Simulation summary

Within r²SCAN, the (11-1) surface of Sn8Ge15RuO48 (space group P1) is found to have a surface energy γ of 0.95 J/m².
Within r2SCAN+rVV10, a (10-17)-oriented surface of NaYSe2 (space group R-3m, No. 166) is found to have a surface energy γ of 0.60 J/m².
Within r2SCAN+D4, a (041)-oriented surface of ScGeTe4 (space group Cmc2_1, No. 36) is found to have a surface energy γ of 0.20 J/m².
A (111)-oriented surface of MgCo7Si16 (space group Fm-3m, No. 225) (no spin) was studied in r²SCAN, where its surface energy γ equals 1.19 J/m².
Within r²SCAN, a (30-31)-oriented surface of TiReB (space group P-62m, No. 189) is found to have a surface energy γ of 2.97 J/m².
Within r2SCAN+rVV10, a (0001)-oriented surface of SrMg2As2 (space group P-3m1, No. 164) is found to have a surface energy γ of 0.82 J/m².
A (331)-oriented surface of Mg4PdGa (space group F-43m, No. 216) was studied in r²SCAN, where its surface energy γ equals 0.97 J/m².
Within r²SCAN, the (130) surface of Hf2Ni6Pt (space group C2/m) (no spin) is found to have a surface energy γ of 2.17 J/m².
Within r²SCAN, a (10-1)-oriented surface of Ag4In3Sb(SeO4)8 (space group C2/m, No. 12) is found to have a surface energy γ of 0.33 J/m².
Within r2SCAN+rVV10, a (010)-oriented surface of CsSbI4 (space group C2/c, No. 15) is found to have a surface energy γ of 0.13 J/m².
A (001)-oriented surface of Ti2WGa (space group P4/mmm, No. 123) was studied in r²SCAN, where its surface energy γ equals 1.94 J/m².
Within r²SCAN, a (110)-oriented surface of KPtGe2 (space group Cmcm, No. 63) is found to have a surface energy γ of 0.38 J/m².